Calculated properties

Formula & Space group & System & Functional & Remark & Maximum zone-center phonon frequency (no LO-TO splitting) [cm^-1] \\
\hline
Al2ScPd2 & C2/m & - & PET-MAD-S 1.6 (machine-learned potential) & without LO-TO splitting & 350 \\
GeAs₂Te₄ & R3̄m, No. 166 & (0001) plane strained biaxially by +1.2% & rVV10 & without LO-TO splitting & 174 \\